Compound & Case & Theory & Remark & Result \\
\hline
gas-phase reaction Al(iBu)3 + H2O → Al(iBu)2(OH) + isobutane & - & PBE0-D3(BJ) & not checked against measurements & ΔH_298K for the reaction -138.0 kJ/mol; reaction entropy at a temperature of 298 K and a pressure of 1 bar 30 J/(mol K) \\
P21/c monoclinic phase of Hf₀.₅Zr₀.₅O₂ with Cr dopants at 6.25% of cation sites and charge-neutralizing O vacancies at 1.56% of sites & σ = 0, single SQS configuration, Hf₁₅Zr₁₅Cr₂O₆₃ & r²SCAN+rVV10 & not checked against measurements & K_VRH 196 GPa; arithmetic mean of the Voigt and Reuss shear moduli 93 GPa \\
Al at the Σ13 (31-40)[0001] symmetric tilt grain boundary in hcp Ru & one solute atom per 0.83 nm² & RPBE & only its sign in r2SCAN was checked against measurements; the host has moments that may be an artifact & Rice-Wang change in work of separation per solute atom, solute at its most stable site on either fracture surface (negative if embrittling) -0.59 eV \\
amorphous InGaZnO4 of low density (4.75 g/cm³) & O atom (neighbours Ga at 1.79 Å (which has 3 O), Zn at 1.87 Å (3 O), In at 2.18 Å (5 O); 3.29 Å from the defect) at an O vacancy (charge +1; the missing O was bonded to 2 In and 1 Ga; nearest metals In at 1.6 Å, Ga at 1.9 Å, Zn at 2.5 Å, In at 2.8 Å and Ga at 3.0 Å) & HSE06 on r²SCAN geometries & a learned potential made the glass; this form is never the stable one in HSE06 & spin-up minus spin-down s-electron count in the atomic PAW sphere 0.003 electrons; p-projected spin density integrated over the atomic PAW sphere 0.051 electrons \\
hydroxylated α-Al₂O₃(0001) surface with 15.3 bridging OH groups per nm² & band of the O-H stretch of OH bonded to two Al (the higher in wavenumber of 2 such; 7 modes per cell), cell area 1.4 nm² & rev-vdW-DF2 & not checked against measurements & IR intensity per cell with the field normal to the surface 76 km/mol \\
gaseous Fe(NO)2 & name: dinitrosyliron & B2GP-PLYP-D3(BJ)//ωB97X-D3(BJ) & not checked against measurements; not a one-electron transition, so may not be a spectrum's first strong band & vertical ionization potential 9.08 eV \\
intermediate of the gas-phase ligand exchange Cu(dmap)2 + BH3 → CuH(dmap) + BH2OCH(CH2N(CH3)2)(CH3) & doublet, with both the old and the new bonds; dmap: 1-dimethylamino-2-propoxide & PW6B95-D3(BJ)//ωB97X-D3(BJ) & not checked against measurements & 298 K enthalpy referenced to the isolated reactants -150.5 kJ/mol \\
methylated amorphous SiO2 (a model of SiOCH), with 2.8 Si-CH3 and 1.4 OH per nm² & reaction O-H* + AlHMe2 → O-AlHMe* + CH4 (AlHMe2 = hydridodimethylaluminium), 1.45 nm² cell, gas at 10 Pa & transition-state theory on r²SCAN+rVV10 & this method missed its lab check on sticking probabilities; one patch of a glass that a learned potential made; the slab may have a lower form; with estimated vibrations & lg(A/s⁻¹) for the forward reaction of the adsorbed reactant, T = 250 °C 12.6; log10 of the forward rate constant from the adsorbed state (s⁻¹) at 250 °C 8.4 \\
tetragonal (P42/nmc) Hf0.5Zr0.5O2 with La on 12.5% of the cation sites and Ta on 12.5% of the cation sites & stress-free, one quasi-random Hf12Zr12La4Ta4O64 cell & r²SCAN+rVV10 & the tetragonal cell is distorted, and is tetragonal only on average; the atoms moved further after the cell was relaxed, which leaves some stress & cell volume normalized per cation site 34.72 Å^3 \\
Ga + Kr system (two neutral atoms in free space) & lowest electronic state found, head-on collision, vs. center-of-mass energy & scalar-relativistic ωB97M-V & not checked against measurements & distance of closest approach at 1 eV 2.370 angstrom; distance of closest approach at 3 eV 2.038 angstrom; distance of closest approach at 10 eV 1.680 angstrom; distance of closest approach at 30 eV 1.376 angstrom; distance of closest approach at 100 eV 1.063 angstrom; distance of closest approach at 300 eV 0.819 angstrom \\
otherwise bare anatase TiO₂(101) slab carrying 2.6 adsorbed HBr per nm² & reaction HBr(g) → HBr(surface, split or whole), 1.16 nm² surface cell & RPBE//r²SCAN+rVV10 & not checked against measurements & mean differential reaction energy over the range from zero to this coverage -0.48 eV; ΔE_r averaged over the coverage interval starting at 1.7 nm⁻² and ending at this coverage -0.46 eV \\
an adlayer of atomic Al on Al/Co-terminated CoAl(110) & 0.91 nm² cell & r²SCAN+rVV10//rev-vdW-DF2 & not checked against measurements; the slab's lower magnetic state isn't used & adlayer formation energy per adsorbate at 14.3/nm², with bulk Al as the reference state -0.54 eV; adlayer formation energy per adsorbate at 15.4/nm², with bulk Al as the reference state -0.47 eV \\